r²SCAN+D3(BJ)-ATM gives P substituting for N (next to 1 Ge and 2 Si) in GeSiN2O [Pmm2] (1 in 16) (remark: doubtful: the cell isn't fully relaxed) a substitution energy of 2.6 eV.